DFT-HSE06 gives a Cr$_{\mathrm{Hf}}$ center in monoclinic HfO$_2$ (charge +1, spin 1/2, about C1 symmetry, nucleus: O with 1 Cr at 1.64 Å and 2 Hf at 2.40 to 2.52 Å, 1.64 Å from the atom with the most spin) a p-projected spin magnetization within the atom's PAW sphere of -0.153 electrons. DFT-HSE06 predicts that the N$_{\mathrm{O}}$–v$_{\mathrm{O}}$ center in alpha-Al$_2$O$_3$ (R$\bar{3}$c) (charge 0, spin 1/2, about C1 symmetry, nucleus: O with 4 Al at 1.86 to 1.99 Å, 1.94 Å from the atom with the most spin, mean of 2 alike) has a p-projected spin magnetization within the atom's PAW sphere of 0.019 electrons. DFT-HSE06 gives Si-site vanadium in low quartz (SiO$_2$) (charge -1, spin 1, about C2 symmetry, nucleus: O with 1 Si at 1.58 Å and 1 V at 1.86 Å, 1.86 Å from the atom with the most spin, mean of 4 alike) a p-projected spin magnetization within the atom's PAW sphere of 0.011 electrons. DFT-HSE06 predicts that the Li$_{\mathrm{Zn}}$–N$_{\mathrm{O}}$ center in monoclinic Ga1 In1 O4 Zn1 (P2/m) (Ga and Zn ordered in rows, charge -1, spin 1/2, on the O site with 2 Ga and 2 Zn at a mean 2.03 Å, about Cs symmetry, nucleus: O with 1 Zn at 2.05 Å and 3 In at 2.15 Å, 2.9 Å from the atom with the most spin) has a p-projected spin magnetization within the atom's PAW sphere of 0.015 electrons. DFT-HSE06 gives a v$_{\mathrm{Zn}}$ center in wurtzite ZnO (P6$_3$mc) (charge 0, spin 1, about Cs symmetry, nucleus: O with 4 Zn at 1.96 to 1.98 Å, 3.02 Å from the atom with the most spin, mean of 2 alike) a p-projected spin magnetization within the atom's PAW sphere of 0.026 electrons. DFT-HSE06 gives the Mg$_{\mathrm{In}}$–v$_{\mathrm{In}}$ center in cubic In$_2$O$_3$ (charge -1, spin 1/2, on the In site with 6 O at a mean 2.18 Å and the In site with 6 O at a mean 2.19 Å, about C1 symmetry, nucleus: O with 1 Mg at 2.15 Å and 3 In at 2.17 to 2.20 Å, 2.78 Å from the atom with the most spin) a p-projected spin magnetization within the atom's PAW sphere of 0.014 electrons. DFT-HSE06 gives an As$_{\mathrm{Zr}}$ center in monoclinic ZrO$_2$ (charge -2, spin 1/2, about C1 symmetry, nucleus: O with 2 Zr at 1.97 to 1.98 Å, 2.61 Å from the atom with the most spin) (remark: this charge is never the stable one) a p-projected spin magnetization within the atom's PAW sphere of 0.021 electrons. DFT-HSE06 predicts that P on Al's site in wurtzite AlN (P63mc) (charge +1, spin 1/2, about Cs symmetry, nucleus: N with 1 P at 1.75 Å and 3 Al at 1.93 to 1.98 Å, 1.75 Å from the atom with the most spin, mean of 2 alike) (remark: this charge is never the stable one) has a p-projected spin magnetization within the atom's PAW sphere of 0.054 electrons. DFT-HSE06 predicts that Co on Ga's site in β-Ga2O3 (C2/m) (charge -1, spin 3/2, on the Ga site with 6 O at a mean 2.00 Å, about Cs symmetry, nucleus: O with 2 Ga at 1.81 Å and 1 Co at 2.00 Å, 2.0 Å from the atom with the most spin) has a p-projected spin magnetization within the atom's PAW sphere of 0.030 electrons. DFT-HSE06 gives a vacancy of Ti in anatase TiO2 (I41/amd) (charge -3, spin 1/2, about C2v symmetry, nucleus: O with 2 Ti at 1.98 Å, with the most spin) (remark: this charge is never the stable one) a p-projected spin magnetization within the atom's PAW sphere of 0.708 electrons. DFT-HSE06 gives the v$_{\mathrm{O}}$–v$_{\mathrm{Si}}$ center in sinoite (Si$_2$N$_2$O) (charge 0, spin 1, about C1 symmetry, nucleus: O with 2 Si at 1.61 to 1.64 Å, 5.21 Å from the atom with the most spin) (remark: the ground state is unsure) a p-projected spin magnetization within the atom's PAW sphere of 0.009 electrons. DFT-HSE06 gives a v$_{\mathrm{N}}$ center in beta-Si$_3$N$_4$ (P6$_3$/m) (charge -2, spin 1/2, on the N site with 3 Si at a mean 1.74 Å, about Cs symmetry, nucleus: N with 3 Si at 1.71 to 1.81 Å, 3.79 Å from the atom with the most spin, mean of 2 alike) a p-projected spin magnetization within the atom's PAW sphere of 0.003 electrons. DFT-HSE06 predicts that a Li$_{\mathrm{Ga}}$ center in wurtzite GaN (P6$_3$mc) (charge -1, spin 1/2, about C3v symmetry, nucleus: N with 3 Ga at 1.88 to 1.90 Å and 1 Li at 1.96 Å, 3.44 Å from the atom with the most spin, mean of 3 alike) has a p-projected spin magnetization within the atom's PAW sphere of 0.016 electrons. DFT-HSE06 gives a Ga$_{\mathrm{Hf}}$ center in monoclinic ordered Hf$_{0.5}$Zr$_{0.5}$O$_2$ (Pc) (polar orthorhombic phase, Hf and Zr in alternate (001) planes, charge 0, spin 1/2, about C1 symmetry, nucleus: O with 1 Hf at 2.03 Å, 1 Ga at 2.05 Å and 1 Zr at 2.15 Å, 2.55 Å from the atom with the most spin) (remark: a lower, rearranged state exists) a p-projected spin magnetization within the atom's PAW sphere of 0.064 electrons.